Computed values

Crystal, Space group, Functional, Remark, Result
Ca2RhO4, I4/mmm, r2SCAN, -, reflectance at 589 nm 14.69 %; 589 nm refractive index 2.167; extinction coefficient at 589 nm 0.360; 193 nm refractive index 1.901; extinction coefficient at 193 nm 1.496
Mg2Zn3Se2O3, P1, MACE-MPA-0 (machine-learned potential), -, lowest zone-center optical phonon frequency (negative if imaginary) 84.69 cm-1
U2RhTl8, P4/mmm, OFR2, -, magnetization M 0.41 μ_B/atom
MgGeH6, R-3, WC, without LO-TO splitting, highest Γ-point phonon frequency 1774 cm-1
KMoBr6, R-3m, HSE06, doubtful: it relaxed to a cell whose proportions differ from the given one's by over 8%, calculated band gap 1.29 eV
Sn6GeSi5, P3m1, GFN1-xTB (tight binding), -, mean atomic volume 27.6 Å^3/atom
Hf2TeOH2Br2, Pm, r2SCAN+D3(BJ), -, median optical transition energy E_med 5.650 eV
FeNi2, P-3m1, EAM (force field), -, B_0 155 GPa